Simulation summary

formula & space group & system & functional & four-phonon contribution to the total scattering rate of heat-carrying phonons at 600 K (BTE, r2SCAN) [%] & phonon MFP at 50% of cumulative κ$_L$ at 600 K from the Boltzmann transport equation with r2SCAN [nm] \\
\hline
Fe3Co2NiSi2 & P-4m2 & temperature: 600 & r2SCAN & 9.0 & 8.6 \\